With DFT-r2SCAN, we obtain for an O atom (bonded to 2 In and 1 Zn; 3.90 Å from the defect) at an O vacancy holding one H (charge -1; as H on metal; the missing O was bonded to 2 In and 1 Ga; nearest metals Ga at 1.7 Å, In at 1.8 Å, In at 2.2 Å, Ga at 3.3 Å and Zn at 3.5 Å) in amorphous InGaZnO4 cooled from the melt at 3 K/ps (remark: such values missed their lab check; a learned potential made the glass; it may ionize in a larger cell; metals trap two of the electrons, and in HSE06 such forms are almost never as stable as charge +1) a ¹⁷O C_Q of 5.19 MHz and a quadrupole asymmetry parameter η of 0.26.